First-principles data

## Bi2CdSn2 (I4/mmm)
hybrid DFT (HSE06) results
electronic density of states near the Fermi level (within about 0.2 eV): 0.497 states/eV per atom

## PdInSn (P4mm), at 4 GPa
DFT (PBEsol) results
computed electronic band gap: 0.00 eV

## Fe6IrSi (R-3m)
PBEsol+DMFT results
maximum long-time d-shell magnetic moment in the paramagnetic phase: 2.227 Bohr magnetons
largest instantaneous d-shell moment m_inst: 2.566 Bohr magnetons

## OS3W6 (Amm2)
SCAN results
remark: doubtful: it includes the strain energy of another functional's geometry
formation energy from the elements: -0.13 eV atom⁻¹

## CoCu2Pt2 (P-3m1)
DFT (PBEsol) results
mass density: 14.72 g/cm³
mean nearest-neighbour distance: 2.565 angstrom
lattice parameter a: 2.671 angstrom
lattice parameter c: 10.52 angstrom
average of the 12 shortest interatomic distances from the Pt site: 2.653 angstrom

## B6NbW2 (R-3m)
RPA@r2SCAN results
formation energy from the elements: -0.30 eV atom⁻¹

## Al3As8Ga3In2 (P3m1)
r2SCAN+rVV10 results
remark: doubtful: it includes the strain energy of another functional's geometry
formation energy from the elements: -0.45 eV atom⁻¹

## S2Se2Sn3Te2 (P3m1), P3m1 ordering, 0% unlike pairs
HSE06+D3(BJ) results
electronic density of states near the Fermi level (within about 0.4 eV): 0.135 states/eV per atom

## BiO4Sb (Cmc21)
MVS results
m_h* (harmonic average over directions): 2.046 m_0

## Ba2OS3Ti (Immm), at the lattice parameters of Ba2HfOS3
HSEsol results
computed lowest direct band-gap energy E_dir: 1.720 eV

## infinite-layer YNiO2 (P4/mmm)
DFT (r2SCAN) results
remark: doubtful
formation energy from the elements: -2.43 eV atom⁻¹

## CoPt5 (P4/mmm)
DFT (LDA) results
remark: doubtful
spin-orbit-induced magnetic anisotropy energy (positive for an easy axis): 0.161 meV per atom
volumetric magnetocrystalline anisotropy K_mc (positive for easy axis, negative for easy plane): 1.801 MJ/m³